DFT results

We ran WC on Cd5Al2 (C2/c) (remark: doubtful: it includes the strain energy of another functional's geometry) and found that its ΔH_f is 0.07 eV/atom.